hybrid DFT (HSE06) gives YNi4In intermetallic (#216) a volume of 14.2 Å³ per atom. DFT-LDA gives the aluminum vanadium oxide AlVO4 (#216) (remark: doubtful) a hole mass (harmonic mean over directions) of 1.764 m_e. Tersoff (force field) predicts that Si5C3 (#160) (-1% [0001] uniaxial strain) has a volume of 12.0 Å³ per atom. hybrid DFT (HSE06) predicts that ZrIr2Cu intermetallic (#123) has a bulk modulus of 234 GPa. hybrid DFT (HSE06) gives Cs2AgI (P4/mmm) a formation energy of -0.81 eV per atom. DFT (PBEsol) predicts that MoCu4Al3 intermetallic (#123) (fixed MoRu4Al3 cell) has a lowest optical phonon at the zone centre (negative if imaginary) of -50.68 cm⁻¹. DFT (PBEsol) gives Ni2Sn (Fd-3m) a lowest optical phonon at the zone centre (negative if imaginary) of -79.55 cm⁻¹. EAM (force field) predicts that Ti4CuAl5 intermetallic (#187) has a bulk modulus of 74 GPa.